When the reaction C5H14NSi* → CH2* + C4H12NSi* at a full inhibitor layer of (dimethylamino)trimethylsilane (bound by SiMe3(NMe2) → SiC5H14N* + ½ H2; 1.9 per nm²) on bare Cu(110) (1.08 nm² cell) is calculated with r²SCAN+rVV10 (remark: this method missed its lab check on layers' densities and losses; the products may lie far above their lowest places), the ΔE_rxn (adsorbed products) is 1.19 eV. When bis(ethylcyclopentadienyl)ruthenium adsorbed on a full inhibitor layer of hexanethiol (bound by HexSH → C6H13S* + ½ H2; 5.7 per nm²), less one molecule per cell, on clean ruthenium (0001) surface (1.57 nm² surface unit cell) is calculated with optB88-vdW//r²SCAN+rVV10 (remark: not checked against measurements), the non-dissociative adsorption energy (negative if bound) is -0.86 eV. When the reaction HfCl4 → HfCl3* + Cl* at a full inhibitor layer of 1,2-ethanedithiol (bound by ethanedithiol + OH* → C2H5S2* + H2O; 3.3 per nm²) on a-HfO₂ (6.7 OH/nm²) (in-plane cell area 1.19 nm², pressure of the gas 10 Pa) is calculated with transition-state theory on rev-vdW-DF2//r²SCAN+rVV10 (remark: not checked against measurements; one patch of a glass that a learned potential made; the product can fall back, so it assumes a further step that takes 1 s; with estimated vibrations), the log10 of the net rate per site in s⁻¹ at 150 °C, ignoring competing reactions is -10.3, the log10 of the net rate per site in s⁻¹ at 250 °C, ignoring competing reactions is -10.9 and the log10 of the net rate per site in s⁻¹ at 350 °C, ignoring competing reactions is -11.3. We ran transition-state theory on HSE06-D3(BJ)//r²SCAN+rVV10 on the reaction WCl4* + H2 → WHCl3* + HCl on product surface of O-H* + WCl₅ → O-WCl₄* + HCl on methylated amorphous SiO₂ (a model for SiOCH with 2.8 Si-CH₃ and 1.4 OH per square nanometer) (in-plane cell area 1.45 nm², pressure of the gas 10 Pa) (remark: not checked against measurements; one patch of a glass that a learned potential made; the reference surface relaxed to a lower form; the slab may have a lower form) and found that its log10 of the net rate per site in s⁻¹ at 150 °C, ignoring competing reactions is -8.6, its log10 of the net rate per site in s⁻¹ at 250 °C, ignoring competing reactions is -6.5, its log10 of the net rate per site in s⁻¹ at 350 °C, ignoring competing reactions is -5.1 and its log10 of the net rate per site in s⁻¹ at 450 °C, ignoring competing reactions is -4.0. We ran optB88-vdW//r²SCAN+rVV10 on the reaction RuO4 → RuO3* + O* at a full inhibitor layer of butyltrihydroxysilane (bound by Si(nBu)(OH)3 → SiC4H11O3* + ½ H2; 5.6 per nm²) on bare TiN(100) slab (1.78 nm² surface unit cell) (remark: not checked against measurements; from a constrained structure, not a true saddle) and found that its transition-state energy relative to the separated reactants is 3.06 eV, its reaction barrier from the adsorbed state is 3.69 eV and its E_TS(inhibited) − E_TS(uninhibited), each at its best site is 9.13 eV. We ran transition-state theory on optB88-vdW//r²SCAN+rVV10 on the reaction MoF6 → MoF5* + F* at a full inhibitor layer of butanal (bound by butanal → C4H7O* + ½ H2; 4.0 per nm²), less one molecule per cell, on bare W(110) (1.48 nm² cell, gas at 10 Pa) (remark: not checked against measurements; the product can fall back, so it assumes a further step that takes 1 s; with estimated vibrations) and found that its log10 of the net rate per site in s⁻¹ at 250 °C, ignoring competing reactions is 1.1, its log10 of the net rate per site in s⁻¹ at 400 °C, ignoring competing reactions is 0.8 and its log10 of the net rate per site in s⁻¹ at 550 °C, ignoring competing reactions is 0.7.